formula; space group; system; functional; remark; electron work function [eV]
orthorhombic Ta₂NbGe₆(001) slab; C222; thickness t = 6.8 Å; vdW-DF-cx; -; 4.26
B20 MnSi; P213; (001) surface, 6.7 Å film; PBEsol; -; 4.39
tetragonal NiCu₅(110) slab; P4/mmm; thickness t = 7.1 Å; PBE; -; 4.69
Ge2SSe3; -; sheet; PBEsol; doubtful; 5.53